formula; symmetry; method; mean atomic volume [Å³/atom]
Zn2ZrTiO6; R3; PBE; 11.4